PET-OMat-S (machine-learned potential) predicts that a Sr-on-Ba substitution (SrBa) in Ba3Mg4Zn4 (I-42m) (1 of 9 replaced) has an energy of substitution of 0.1 eV.

OFR2 gives Zr substituting for Ta in TaW7 (Pm-3) (1 in 8) (remark: doubtful: it includes the strain energy of another functional's geometry) an energy of substitution of 1.1 eV.

HSE06 predicts that a Hg-on-Ga substitution (HgGa) in MnGaGe (P4/nmm) (1 of 8 replaced) has an energy of substitution of 0.4 eV.

r2SCAN predicts that a Co-on-Fe substitution (CoFe) in Zr3Fe (P4/mmm) (1 of 8 replaced) (remark: doubtful) has an energy of substitution of -0.6 eV.

HSE06 gives a Ge-on-Ga substitution (GeGa) (8-fold site) in MgCo4Ga3 (R-3m) (1 of 12 replaced) an energy of substitution of 0.1 eV.

r2SCAN predicts that a Pb-on-Ga substitution (PbGa) in GaAlB2As4 (Amm2) (1 of 4 replaced) has an energy of substitution of 2.8 eV.

r²SCAN+SOC predicts that As substituting for Se in CdZnSSe (Pmn21) (1 in 8) (remark: doubtful: it includes the strain energy of another functional's geometry) has an energy of substitution of 2.4 eV.

HSE06 gives Mg substituting for Zn (site 1 of 2) in Cd4Zn2STe5 (P1) (1 in 6) an energy of substitution of -0.9 eV.

PBEsol gives an In-on-vanadium substitution (In_{V}) in A15 V3Pd (1 of 24 replaced) an energy of substitution of 0.4 eV.

r2SCAN gives Al substituting for Zn (site 1 of 2) in HgZn2S3 (R3m) (1 in 8) an energy of substitution of 0.5 eV.

optPBE-vdW gives an I-on-Br substitution (IBr) (site 1 of 2) in Tl2PdFBr3 (Amm2) (1 of 12 replaced) (remark: doubtful: it includes the strain energy of another functional's geometry) an energy of substitution of 0.3 eV.

HSE06 predicts that a Cu-on-Cd substitution (CuCd) (site 1 of 3) in Cd3HgZnS5 (P1) (1 of 9 replaced) (remark: doubtful: it includes the strain energy of another functional's geometry) has an energy of substitution of 2.0 eV.